Calculated properties

Crystal	Space group	Case	Functional	Vacuum work function [eV]
trigonal Al3Pt2(01-11) surface	P-3m1	Al termination above Pt	DFT-r2SCAN	4.41
cubic Cr3Nb3N(110) surface	Fd-3m	a half-occupied layer of Cr termination above 2 Nb	DFT-r2SCAN	3.84
AuCu3-type Sn3La(100) surface	-	2 Sn termination above LaSn	DFT-r2SCAN	4.46
rocksalt TmSb(110) surface	-	a half-occupied layer of TmSb termination above TmSb	r2SCAN+rVV10	4.23
FeCoGe4	Cmmm	(110) surface, ending in Ge over Co	DFT-r2SCAN	4.31
monoclinic Zr4N5(101) surface	C2/m	Zr termination above Zr and 5 N	DFT-r2SCAN	2.87
tetragonal BiAu2Er5(110) surface	I4/mcm	2 Er termination above Au	DFT-r2SCAN	3.15
hexagonal TaInSe2(10-11) surface	P-6m2	a half-occupied layer of Se termination above In	DFT-r2SCAN	4.69